Computed values

According to r2SCAN+U+rVV10, orthorhombic CuRh2F11 (Iba2, #45) has an average QTAIM atomic volume of Cu of 10.1 Å^3, an average QTAIM atomic volume of Rh of 10.2 Å^3 and an average QTAIM atomic volume of F of 14.2 Å^3.
According to r2SCAN+rVV10, triclinic C14H26AuF6N10Ni2O4P (P-1, #2) has an average QTAIM atomic volume of Ni of 8.9 Å^3, an average QTAIM atomic volume of Au of 19.2 Å^3, an average QTAIM atomic volume of C of 8.4 Å^3, an average QTAIM atomic volume of P of 2.1 Å^3, an average QTAIM atomic volume of O of 16.0 Å^3 and an average QTAIM atomic volume of N of 15.3 Å^3.
According to r2SCAN, orthorhombic Ba(OCN)I (Pnma, #62) has an average QTAIM atomic volume of Ba of 26.7 Å^3, an average QTAIM atomic volume of C of 6.1 Å^3, an average QTAIM atomic volume of O of 17.0 Å^3, an average QTAIM atomic volume of N of 19.7 Å^3 and an average QTAIM atomic volume of I of 49.8 Å^3.
According to r2SCAN, orthorhombic Y2Pa2Se7 (Imm2, #44) has an average QTAIM atomic volume of Y of 15.2 Å^3, an average QTAIM atomic volume of Pa of 20.4 Å^3 and an average QTAIM atomic volume of Se of 28.4 Å^3.
According to r2SCAN, trigonal Cs2ZrAs2O6 (P-3m1, #164) has an average QTAIM atomic volume of Cs of 33.3 Å^3, an average QTAIM atomic volume of Zr of 10.3 Å^3, an average QTAIM atomic volume of As of 13.9 Å^3 and an average QTAIM atomic volume of O of 15.9 Å^3.
At the r2SCAN level, tetragonal strontium hafnate (P4mm, #99) shows an average QTAIM atomic volume of Sr of 17.3 Å^3, an average QTAIM atomic volume of Hf of 9.5 Å^3 and an average QTAIM atomic volume of O of 14.4 Å^3.
At the r2SCAN level, ZrAl5 (Cmmm) shows an average QTAIM atomic volume of Zr of 16.6 Å^3 and an average QTAIM atomic volume of Al of 16.9 Å^3.
According to r2SCAN, rhombohedral Sr3Al2(SeO3)6 (R-3c, #167) has an average QTAIM atomic volume of Sr of 16.9 Å^3, an average QTAIM atomic volume of Al of 3.3 Å^3, an average QTAIM atomic volume of Se of 15.9 Å^3 and an average QTAIM atomic volume of O of 14.8 Å^3.
At the r2SCAN level, tetragonal Rh2IrAu (P4/mmm, #123) shows an average QTAIM atomic volume of Rh of 13.8 Å^3, an average QTAIM atomic volume of Ir of 14.7 Å^3 and an average QTAIM atomic volume of Au of 16.7 Å^3.
At the r2SCAN+rVV10 level, Rb2PoBr6 (I4/m) shows an average QTAIM atomic volume of Rb of 29.9 Å^3, an average QTAIM atomic volume of Po of 20.5 Å^3 and an average QTAIM atomic volume of Br of 39.1 Å^3.
At the r2SCAN level, rhombohedral RbTe3O6F (R-3, #148) shows an average QTAIM atomic volume of Rb of 25.9 Å^3, an average QTAIM atomic volume of Te of 18.4 Å^3, an average QTAIM atomic volume of O of 16.0 Å^3 and an average QTAIM atomic volume of F of 13.8 Å^3.
According to r2SCAN+U, triclinic CuMn5(PO4)6 (P1, #1) has an average QTAIM atomic volume of Cu of 8.7 Å^3, an average QTAIM atomic volume of Mn of 8.5 Å^3, an average QTAIM atomic volume of P of 2.8 Å^3 and an average QTAIM atomic volume of O of 14.6 Å^3.